1. bixbyite In₂O₃, N–Ga defect pair (NO–GaIn), charge 0, spin 1/2, on the In site with 6 O at a mean 2.19 Å, about C1 symmetry, nucleus: In with 6 O at 2.13 to 2.23 Å, 4.19 Å from the atom with the most spin: hybrid DFT (HSE06) (remark: the sign means little, as η is near 1) CQ(¹¹⁵In) 103 MHz, η 0.93